Simulation summary

According to PBEsol, Sn2Cu3Ag3 (Pm) has a unit-cell edge length a of 5.071 Å, a b lattice parameter of 4.519 Å, a unit cell dimension c of 5.616 Å, a D_calc of 9.704 g/cm³, a mean distance to the closest neighbouring atom of 2.734 Å and an angle β between the conventional lattice vectors a and c of 91.56 °.

At the PBE+U level, VTlO2 (P212121) shows a unit-cell edge length a of 5.880 Å, a b lattice parameter of 5.890 Å and a unit cell dimension c of 8.241 Å.

According to PBEsol, Co2PF (R-3m) (external pressure of 4 GPa) has a unit-cell edge length a of 2.649 Å, a unit cell dimension c of 19.44 Å, a D_calc of 7.078 g/cm³, a mean distance to the closest neighbouring atom of 2.202 Å, a distance from phosphorus to the closest atom in its first coordination shell of 2.175 Å and a first-shell P bond distance (max.) of 2.175 Å.

According to r²SCAN, ZrCr2CN2 (I4mm) (-1.2% isotropic strain within the (001) plane) has a unit-cell edge length a of 3.060 Å, a unit cell dimension c of 13.11 Å, a D_calc of 6.364 g/cm³, a mean distance to the closest neighbouring atom of 2.071 Å, a distance from chromium to the closest atom in its first coordination shell of 1.980 Å and a first-shell Cr bond distance (max.) of 2.221 Å.